* orthorhombic Mg4YSc3Ir2 in Amm2: r²SCAN+SOC DOS near E_F (about ±0.2 eV) 0.440 states/eV per atom
* Ba2N in P4/nmm, on the lattice of Ba2O: HSE06 DOS near E_F (about ±0.2 eV) 0.417 states/eV per atom